We ran r2SCAN on CsRbInBiI6 (No. 146) (remark: doubtful) and found that its ΔH_mix relative to Cs2InBiI6 (R3) and Rb2InBiI6 (R3) is 2.269 meV atom⁻¹.